Compound & Symmetry & Method & K0 [GPa] \\
\hline
Pt2RhCo4Ni & P4/mmm & rVV10 & 205 \\
tetragonal HfTiNi2Ge4 & P4mm, tetragonal & DFT-PBEsol & 137 \\
monoclinic Fr3CuAg2Bi2 & C2/m, monoclinic & PET-MAD-S 1.6 (machine-learned potential) & 18 \\
tetragonal Mn5Mo2 & I4/mmm, tetragonal & PET-OMat-S (machine-learned potential) & 141 \\